{"compound": "MgCuP₂O₇", "space_group": "C2/c, no. 15", "method": "BEEF-vdW", "theoretical electronic band gap [eV]": 0.2}
{"compound": "NiRh₅Ir₄", "space_group": "P4/mmm, no. 123", "method": "optPBE-vdW", "density of states within about 0.2 eV of the Fermi energy [states/eV per atom]": 1.273, "max. atomic spin moment ms [μB]": 0.000}
{"compound": "La2In", "space_group": "Pnma", "method": "TM", "remark": "doubtful: it includes the strain energy of another functional's geometry", "ΔHf [eV atom⁻¹]": -0.4}
{"compound": "AgCu3", "space_group": "R-3m", "system": "(11-20) surface, 5.3 Å film", "method": "DFT (r2SCAN)", "surface formation energy [J/m²]": 1.4}
{"compound": "AlOCl", "space_group": "Pca21", "method": "HSE12s", "theoretical electronic band gap [eV]": 5.8}
{"compound": "NbAlCN", "space_group": "P3m1, no. 156", "system": "(112̄0) face, 9.7 Å thin film", "method": "TASK", "density of states within about 0.2 eV of the Fermi energy [states/eV per atom]": 0.210}
{"compound": "Ni₂ZrCaSb₂", "space_group": "R3m, no. 160", "system": "(112̄0) face, 8.7 Å thin film", "method": "hybrid DFT (HSE06)", "theoretical Eg^dir [eV]": 0.754}
{"compound": "InZnAsTe", "space_group": "R3m, no. 160", "system": "(112̄0) face, 8.6 Å thin film", "method": "DFT (r2SCAN)", "surface formation energy [J/m²]": 0.4}
{"compound": "gray tin (Sn)", "system": "Ca(Sn) defect, 1 out of 32", "method": "DFT (r2SCAN)", "density of states within about 0.4 eV of the Fermi energy [states/eV per atom]": 0.236}
{"compound": "Au3NbTe4", "space_group": "P-43m", "system": "Mg substituting for Au, 1 in 12", "method": "AM05", "energy of substitution [eV]": -0.6}
{"compound": "AuIr₂La₃Mg₃", "space_group": "P31m, no. 157", "method": "DFT (r2SCAN)", "density of states within about 0.4 eV of the Fermi energy [states/eV per atom]": 0.632}
{"compound": "VAg₃S₃Se", "space_group": "R3m, no. 160", "method": "HSEsol", "optical transition energy (median) [eV]": 5.221}